Computed values

DFT (LDA) predicts that TaW2Mo [C2/m] (C2/m order with 67% unlike pairs) (remark: doubtful: it includes the strain energy of another functional's geometry) has a total energy with respect to the C2/m configuration with 44% unlike-atom pairs of -8.287 meV/atom.